{"formula": "ruthenium aluminide", "sg": "Pm-3m, no. 221", "case": "free-standing 1.05 nm thick (110) film, slab of 5 atomic layers, ordered O adlayer (7.9 atoms/nm²) on the top surface, 300 K, transport along [001]", "xc": "PBEsol on rescaled r2SCAN geometries", "remark": "not checked against measurements; functionals differ widely on its moments", "ballistic conductance per unit width [G₀/nm]": 16.4, "conductance per unit cross-section in the ballistic limit [×10¹⁵ S/m²]": 1.21, "ballistic conductance per area normalized to the bulk value": 0.942, "σ/σ_bulk in the constant relaxation time approximation with τ = τ_bulk": 0.606, "fraction of the adsorbate-free film's ballistic conductance along the same lattice direction": 1.03}
{"formula": "non-crystalline In–Ga–Zn oxide with [In]:[Ga]:[Zn] = 3:2:1", "case": "O atom (bonded to 2 In and 1 Ga; 3.01 Å from the defect) at an O vacancy (charge +2; the missing O was bonded to 2 In, 1 Ga and 1 Zn; nearest metals Zn at 2.5 Å, In at 2.8 Å, Ga at 2.8 Å, In at 3.3 Å and In at 3.5 Å)", "xc": "r2SCAN meta-GGA", "remark": "not checked against measurements; a learned potential made the glass; includes a lasting rearrangement of the glass; without the cell's charged background, about 0.2 eV higher per unit of positive charge; with the core hole its sign may differ", "initial-state O 1s core-level binding energy shift relative to the O average in the defect-free film [eV]": 0.21, "ΔE_B(O 1s, initial state) with respect to the same site in the defect-free cell [eV]": 0.07}
{"formula": "H-transfer step from adsorbed CNH to the Mo(111) surface, CNH* → CN* + H*", "xc": "RPBE//rev-vdW-DF2", "remark": "not checked against measurements", "energy change of the surface reaction, each species adsorbed on its own [eV]": -0.58}
{"formula": "gas-phase reaction W(NMe2)6 → WH(NMe2)5 + MeN=CH2", "xc": "transition-state theory on ωB97M-V//PBE0-D3(BJ)", "remark": "not checked against measurements", "common logarithm of the unimolecular rate coefficient in the high-pressure limit (s⁻¹), 200 °C": -14.7, "common logarithm of the unimolecular rate coefficient in the high-pressure limit (s⁻¹), 300 °C": -9.7, "common logarithm of the unimolecular rate coefficient in the high-pressure limit (s⁻¹), 400 °C": -6.1}
{"formula": "a-InGaZnO4 obtained at a quenching rate of 3 K ps⁻¹", "case": "Zn atom (neighbours O at 1.86, 1.92, 2.06 and 2.08 Å; nearest metal Ga at 2.83 Å; 4.13 Å from the defect) at interstitial H (charge 0; as H on metal; nearest metals In at 2.0 Å, Ga at 2.1 Å, Ga at 2.7 Å, Ga at 2.7 Å and In at 2.8 Å)", "xc": "r2SCAN meta-GGA", "remark": "a learned potential made the glass; the structure isn't a minimum in HSE06; the isotropic part lacks core polarization; this form is never the stable one in HSE06", "A_iso(⁶⁷Zn) [MHz]": -1.4, "smallest-magnitude principal value of the ⁶⁷Zn hyperfine tensor [MHz]": 0.4, "intermediate-magnitude principal value of the ⁶⁷Zn hyperfine tensor [MHz]": -1.6, "largest-magnitude principal value of the ⁶⁷Zn hyperfine tensor [MHz]": -3.1}
{"formula": "a single Pt adatom on Ni(110)", "xc": "RPBE", "remark": "the same calculation in r2SCAN+rVV10 missed its lab check on metal adatoms", "energy change on adsorbing an isolated atom on the surface (negative if bound) [eV]": -4.982}
{"formula": "third intermediate in the aqueous cleavage of the Si-N bond of SiF2-NH in the ring SiF2NH(SiH2NH)2 (a cluster model of silicon nitride) by acid hydrolysis with H3O⁺", "case": "3 further explicit waters, etchant at 1 mol/L, associative path; at this point: adduct", "xc": "ωB97M-V/SMD//B3LYP-D4", "Si(central)–N(leaving) Wiberg index": 0.42, "charge of the central Si in Knizia's intrinsic atomic orbital scheme [e]": 1.91, "intrinsic atomic orbital (IAO) charge of the departing nitrogen [e]": -0.95, "bond order (Wiberg) of the new Si–O linkage": 0.66}
{"formula": "GaF3(01-12) at its fivefold site", "case": "reaction Ga(HCOO)2* + F* + HCOOH(g) → Ga(HCOO)3* + HF(g) at a top Ga atom (originally bonded to 5 F), 2.01 nm² cell", "xc": "HSE06-D3(BJ)//r2SCAN+rVV10", "remark": "not checked against measurements; a state may be metastable", "reaction energy of the ligand's uptake [eV]": 0.46}
{"formula": "five-coordinate site of α-AlF3(01-12)", "case": "ligand transfer F* + AlCl(CH3)2 → CH3* + AlFCl(CH3), which hands CH3 to a top Al atom (originally bonded to 5 F), simulation cell with a 1.92 nm² cross-section parallel to the surface", "xc": "transition-state theory on HSE06-D3(BJ)//r2SCAN+rVV10", "remark": "r2SCAN+rVV10 missed its lab check on barriers; a higher saddle may lie on the way; the products lie above the transition state; the saddle may be that of another motion", "log10 k (k in s⁻¹) at 150 °C, starting from the adsorbed state": 2.1, "log10 k (k in s⁻¹) at 250 °C, starting from the adsorbed state": 3.9, "log10 k (k in s⁻¹) at 350 °C, starting from the adsorbed state": 5.0}
{"formula": "amorphous In-Ga-O with In:Ga = 1:1", "case": "In atom (bonded to 6 O; to 5 O without the defect; 2.57 Å from the defect) at interstitial H (charge -1; as a hydroxyl; nearest metals Ga at 2.4 Å, In at 2.6 Å, In at 2.7 Å, Ga at 2.8 Å and Ga at 2.9 Å)", "xc": "LAK on r2SCAN geometries", "remark": "such values missed their lab check, which had only other elements; a learned potential made the glass; the structure isn't a minimum in HSE06; metals trap two of the electrons, and in HSE06 such forms are almost never as stable as charge +1; includes a lasting rearrangement of the glass", "¹¹⁵In nuclear quadrupole coupling constant (C_Q) [MHz]": -102}
{"formula": "a rearranged form of bare β-Ga2O3(010), after adsorbing 7.3 HF per nm²", "case": "1.37 nm² cell", "xc": "r2SCAN+rVV10", "remark": "a rebuilt layer, which a real surface needn't reach; from a provisional projection", "mean H-O ICOHP for added H bonded to 1 O [eV]": -9.10, "⟨ICOBI⟩(H–O), added H, CN_O = 1": 0.73}
{"formula": "gas-phase reaction InEt2 → InEt + Et", "xc": "CCSD(T)//PBE0-D3(BJ)", "remark": "not checked against measurements", "bond dissociation enthalpy at 298 K [kJ/mol]": 85.5}
{"formula": "I41/amd TiO2 (anatase) as a freestanding (001) slab 6 cation layers thick", "case": "(2×2) surface cell of 57 Å², 3 HF adsorbed per side", "xc": "LDA on r2SCAN+rVV10 geometries", "remark": "not checked against measurements", "surface energy γ (mean of both faces, relative to the crystal and free HF at 0 K) [J m-2]": -0.4, "mean HF uptake energy per molecule, relative to the adsorbate-free film (negative if downhill) [eV]": -1.993}
{"formula": "amorphous In-Zn-O with In:Zn = 1:5", "case": "Zn atom (bonded to 4 O at 1.93 to 2.05 Å) (the 3rd highest in coupling of 3 such), quenched structure 2, no defects", "xc": "LAK on r2SCAN geometries", "remark": "such values missed their lab check; a learned potential made the glass", "QCC C_Q for Zn-67 [MHz]": -17.5}
{"formula": "bixbyite In2O3", "sg": "Ia-3", "case": "Li on In's site, charge -1, spin 1/2, on the In site with 6 O at a mean 2.19 Å, about C1 symmetry, nucleus: Li with 3 O at 1.92 to 2.33 Å, part of the defect, 2.78 Å from the atom with the most spin", "xc": "r2SCAN on HSE06 geometries", "remark": "this charge is never the stable one", "contact hyperfine coupling to the lithium-7 nucleus [MHz]": -2.72, "dipolar HFCC A_dip of ⁷Li (A∥ = A_iso + 2A_dip) [MHz]": 1.14, "quadrupole coupling constant χ(⁷Li) [MHz]": -0.16, "atomic spin population (Voronoi partitioning) [electrons]": -0.002}
{"formula": "NH adsorbed on Al/Ir-terminated IrAl(110)", "case": "1.02 nm² of surface per periodic cell", "xc": "r2SCAN+rVV10//rev-vdW-DF2", "remark": "not checked against measurements", "mean energy of formation per adsorbate from NH3(g) and H2(g) at 1.0 per nm² [eV]": -0.13, "mean energy of formation per adsorbate from NH3(g) and H2(g) at 3.9 per nm² [eV]": -0.15, "mean energy of formation per adsorbate from NH3(g) and H2(g) at 5.9 per nm² [eV]": -0.19, "mean energy of formation per adsorbate from NH3(g) and H2(g) at 7.8 per nm² [eV]": -0.16}